Simulation summary

We ran SevenNet-0 (machine-learned potential) on GeSi10Sn (P3m1, #156) and found that its stiffness matrix element C44 is 33.66 GPa, its Poisson's ratio (Voigt–Reuss–Hill average) is 0.294, its calculated Vickers hardness (empirical relation) is 5.512 GPa, its longitudinal sound velocity v_l (polycrystalline) is 6.423 km/s, its polycrystalline shear wave velocity is 3.472 km/s and its Debye temperature from elastic constants is 414.4 K.

When Co4Fe5Ni (P4/mmm, #123) is calculated with MACE-MPA-0 (machine-learned potential), the stiffness matrix element C44 is 137.6 GPa, the Poisson's ratio (Voigt–Reuss–Hill average) is 0.298, the longitudinal sound velocity v_l (polycrystalline) is 6.284 km/s, the polycrystalline shear wave velocity is 3.371 km/s and the Debye temperature from elastic constants is 493.8 K.

When MnRu5Si4 (P4/mmm, #123) is calculated with SevenNet-0 (machine-learned potential) (remark: not the ground state), the stiffness matrix element C44 is 54.32 GPa, the Poisson's ratio (Voigt–Reuss–Hill average) is 0.389, the longitudinal sound velocity v_l (polycrystalline) is 6.237 km/s, the polycrystalline shear wave velocity is 2.662 km/s and the Debye temperature from elastic constants is 384.0 K.

When Sr2MgSe3 (P-3m1) (on the lattice of Sr2MgS3) is calculated with PET-OMAD-S (machine-learned potential), the stiffness matrix element C44 is 57.64 GPa, the Poisson's ratio (Voigt–Reuss–Hill average) is 0.309, the longitudinal sound velocity v_l (polycrystalline) is 5.023 km/s, the polycrystalline shear wave velocity is 2.640 km/s and the Debye temperature from elastic constants is 308.0 K.

When CuLi8 (I4/mmm, #139) is calculated with PET-OMat-S (machine-learned potential), the stiffness matrix element C44 is 11.72 GPa, the Poisson's ratio (Voigt–Reuss–Hill average) is 0.313, the longitudinal sound velocity v_l (polycrystalline) is 4.677 km/s, the polycrystalline shear wave velocity is 2.439 km/s and the Debye temperature from elastic constants is 313.0 K.

We ran PET-OMat-S (machine-learned potential) on InPt2Ti2 (P4/mbm, #127) and found that its stiffness matrix element C44 is 66.03 GPa, its Poisson's ratio (Voigt–Reuss–Hill average) is 0.336, its longitudinal sound velocity v_l (polycrystalline) is 4.412 km/s, its polycrystalline shear wave velocity is 2.194 km/s and its Debye temperature from elastic constants is 283.1 K.

When Re3S4Te4Ti (R3m, #160) is calculated with MACE-MPA-0 (machine-learned potential), the stiffness matrix element C44 is 22.24 GPa, the Poisson's ratio (Voigt–Reuss–Hill average) is 0.319, the longitudinal sound velocity v_l (polycrystalline) is 3.659 km/s, the polycrystalline shear wave velocity is 1.888 km/s and the Debye temperature from elastic constants is 223.5 K.

We ran GAM on CsSe4TaTl2 (I-42m, #121) and found that its stiffness matrix element C44 is 1.69 GPa.

We ran PET-OMat-S (machine-learned potential) on FeHfNiSi2 (I-4m2, #119) and found that its stiffness matrix element C44 is 100.5 GPa, its Poisson's ratio (Voigt–Reuss–Hill average) is 0.283, its longitudinal sound velocity v_l (polycrystalline) is 6.054 km/s, its polycrystalline shear wave velocity is 3.331 km/s and its Debye temperature from elastic constants is 464.5 K.

When AlB2-type B2Mn (P6/mmm, #191) is calculated with CHGNet 0.3.0 (machine-learned potential) (remark: not the ground state), the stiffness matrix element C44 is 7.11 GPa, the Poisson's ratio (Voigt–Reuss–Hill average) is 0.458, the longitudinal sound velocity v_l (polycrystalline) is 8.001 km/s, the polycrystalline shear wave velocity is 2.234 km/s and the Debye temperature from elastic constants is 387.4 K. Experiment gives it a Debye temperature of 630 K (calorimetric, low-temperature heat capacity).

We ran MACE-MPA-0 (machine-learned potential) on AgCuN4Sb2 (I-4, #82) and found that its stiffness matrix element C44 is 16.68 GPa, its Poisson's ratio (Voigt–Reuss–Hill average) is 0.436, its longitudinal sound velocity v_l (polycrystalline) is 4.316 km/s, its polycrystalline shear wave velocity is 1.457 km/s and its Debye temperature from elastic constants is 200.9 K.

When NaCaInF6 (P3) is calculated with PET-MAD-S 1.6 (machine-learned potential), the stiffness matrix element C44 is 51.27 GPa, the Poisson's ratio (Voigt–Reuss–Hill average) is 0.286, the longitudinal sound velocity v_l (polycrystalline) is 5.809 km/s, the polycrystalline shear wave velocity is 3.182 km/s and the Debye temperature from elastic constants is 467.8 K.

We ran MACE-MPA-0 (machine-learned potential) on BaCa3Cu2Pd6 (R3m, #160) and found that its stiffness matrix element C44 is 24.40 GPa, its Poisson's ratio (Voigt–Reuss–Hill average) is 0.309, its longitudinal sound velocity v_l (polycrystalline) is 3.978 km/s, its polycrystalline shear wave velocity is 2.092 km/s and its Debye temperature from elastic constants is 258.1 K.

We ran PET-OMat-S (machine-learned potential) on FeIrSc4 (P4/mmm, #123) and found that its stiffness matrix element C44 is 32.85 GPa, its Poisson's ratio (Voigt–Reuss–Hill average) is 0.286, its longitudinal sound velocity v_l (polycrystalline) is 4.466 km/s, its polycrystalline shear wave velocity is 2.444 km/s and its Debye temperature from elastic constants is 301.1 K.

We ran DFT (r2SCAN) on Hg3MgS2Se2 (R3m, #160) (constrained to the MgCd3S2Se2 lattice) and found that its stiffness matrix element C44 is 12.52 GPa, its Poisson's ratio (Voigt–Reuss–Hill average) is 0.388, its longitudinal sound velocity v_l (polycrystalline) is 3.419 km/s, its polycrystalline shear wave velocity is 1.465 km/s and its Debye temperature from elastic constants is 165.5 K.

We ran MACE-MPA-0 (machine-learned potential) on CrGaRu (P3m1, #156) and found that its stiffness matrix element C44 is 75.06 GPa, its Poisson's ratio (Voigt–Reuss–Hill average) is 0.293, its longitudinal sound velocity v_l (polycrystalline) is 5.521 km/s, its polycrystalline shear wave velocity is 2.985 km/s and its Debye temperature from elastic constants is 415.5 K.

When Ag3BiKRb2Sb (R3m, #160) is calculated with PET-OMat-S (machine-learned potential), the stiffness matrix element C44 is 5.73 GPa, the Poisson's ratio (Voigt–Reuss–Hill average) is 0.357, the longitudinal sound velocity v_l (polycrystalline) is 2.068 km/s, the polycrystalline shear wave velocity is 0.976 km/s and the Debye temperature from elastic constants is 99.64 K.

When V2Pb (I4/mmm) is calculated with PET-OMat-S (machine-learned potential), the stiffness matrix element C44 is 68.17 GPa, the Poisson's ratio (Voigt–Reuss–Hill average) is 0.275, the longitudinal sound velocity v_l (polycrystalline) is 4.360 km/s, the polycrystalline shear wave velocity is 2.429 km/s and the Debye temperature from elastic constants is 313.1 K.

When HgSe3TeZn3 (P3m1, #156) is calculated with DFT (PBEsol), the stiffness matrix element C44 is 17.00 GPa, the Poisson's ratio (Voigt–Reuss–Hill average) is 0.334, the longitudinal sound velocity v_l (polycrystalline) is 3.625 km/s, the polycrystalline shear wave velocity is 1.809 km/s and the Debye temperature from elastic constants is 206.2 K.

When Co3FeSc4 (P4/mmm, #123) is calculated with SevenNet-l3i5 (machine-learned potential), the stiffness matrix element C44 is 15.48 GPa, the Poisson's ratio (Voigt–Reuss–Hill average) is 0.399, the longitudinal sound velocity v_l (polycrystalline) is 5.144 km/s, the polycrystalline shear wave velocity is 2.113 km/s and the Debye temperature from elastic constants is 288.1 K.

When Ga3MnNi2 (P4/mmm, #123) is calculated with MACE-MPA-0 (machine-learned potential) (remark: not the ground state), the stiffness matrix element C44 is 74.55 GPa, the maximum zone-centre phonon frequency ω_max of the modelled cell is 205.6 cm^-1, the Poisson's ratio (Voigt–Reuss–Hill average) is 0.376, the longitudinal sound velocity v_l (polycrystalline) is 4.519 km/s, the polycrystalline shear wave velocity is 2.014 km/s and the Debye temperature from elastic constants is 288.6 K.

We ran MACE-MPA-0 (machine-learned potential) on La4OSi2 (I4/mmm, #139) and found that its stiffness matrix element C44 is 14.83 GPa, its Poisson's ratio (Voigt–Reuss–Hill average) is 0.327, its longitudinal sound velocity v_l (polycrystalline) is 4.002 km/s, its polycrystalline shear wave velocity is 2.030 km/s and its Debye temperature from elastic constants is 227.2 K.

We ran PET-OMat-S (machine-learned potential) on Ta8Sn (I4/mmm) and found that its stiffness matrix element C44 is 83.13 GPa, its Poisson's ratio (Voigt–Reuss–Hill average) is 0.352, its longitudinal sound velocity v_l (polycrystalline) is 3.967 km/s, its polycrystalline shear wave velocity is 1.897 km/s and its Debye temperature from elastic constants is 239.4 K.

We ran PET-MAD-S 1.6 (machine-learned potential) on Sr2Ca2SbBiSe (I4mm) and found that its stiffness matrix element C44 is 19.51 GPa, its Poisson's ratio (Voigt–Reuss–Hill average) is 0.228, its longitudinal sound velocity v_l (polycrystalline) is 4.031 km/s, its polycrystalline shear wave velocity is 2.393 km/s and its Debye temperature from elastic constants is 240.2 K.

We ran PET-MAD-S 1.6 (machine-learned potential) on GeLiP (P6_3mc, #186) and found that its stiffness matrix element C44 is 19.19 GPa, its Poisson's ratio (Voigt–Reuss–Hill average) is 0.253, its longitudinal sound velocity v_l (polycrystalline) is 4.997 km/s, its polycrystalline shear wave velocity is 2.874 km/s and its Debye temperature from elastic constants is 360.1 K.

We ran SevenNet-0 (machine-learned potential) on AuFe4Ti5 (P4/mmm, #123) and found that its stiffness matrix element C44 is 17.17 GPa, its Poisson's ratio (Voigt–Reuss–Hill average) is 0.415, its longitudinal sound velocity v_l (polycrystalline) is 4.859 km/s, its polycrystalline shear wave velocity is 1.849 km/s and its Debye temperature from elastic constants is 259.6 K.

When CrOsCo4Al2 (R-3m) is calculated with PET-OMat-S (machine-learned potential), the stiffness matrix element C44 is 71.93 GPa, the Poisson's ratio (Voigt–Reuss–Hill average) is 0.334, the longitudinal sound velocity v_l (polycrystalline) is 5.918 km/s, the polycrystalline shear wave velocity is 2.958 km/s and the Debye temperature from elastic constants is 429.8 K.

We ran PET-OMat-S (machine-learned potential) on AlCa2Cu3Ge4 (P-4m2, #115) and found that its stiffness matrix element C44 is 39.15 GPa, its Poisson's ratio (Voigt–Reuss–Hill average) is 0.293, its longitudinal sound velocity v_l (polycrystalline) is 4.745 km/s, its polycrystalline shear wave velocity is 2.566 km/s and its Debye temperature from elastic constants is 324.9 K.

When SnTiCl6 (Fm-3m) is calculated with DFT (LDA), the stiffness matrix element C44 is 1.30 GPa and the Poisson's ratio (Voigt–Reuss–Hill average) is 0.375.

We ran PET-OMat-S (machine-learned potential) on MoN2W (P-6m2, #187) and found that its stiffness matrix element C44 is 87.74 GPa, its Poisson's ratio (Voigt–Reuss–Hill average) is 0.336, its longitudinal sound velocity v_l (polycrystalline) is 6.520 km/s, its polycrystalline shear wave velocity is 3.244 km/s and its Debye temperature from elastic constants is 498.5 K.

We ran SevenNet-l3i5 (machine-learned potential) on AuIO2Sr2 (R-3m, #166) and found that its stiffness matrix element C44 is 10.84 GPa, its Poisson's ratio (Voigt–Reuss–Hill average) is 0.346, its longitudinal sound velocity v_l (polycrystalline) is 3.408 km/s, its polycrystalline shear wave velocity is 1.653 km/s and its Debye temperature from elastic constants is 188.2 K.

When CuGe2RhSr (I-4m2, #119) is calculated with MACE-MPA-0 (machine-learned potential), the stiffness matrix element C44 is 41.79 GPa, the Poisson's ratio (Voigt–Reuss–Hill average) is 0.291, the longitudinal sound velocity v_l (polycrystalline) is 4.026 km/s, the polycrystalline shear wave velocity is 2.186 km/s and the Debye temperature from elastic constants is 270.9 K.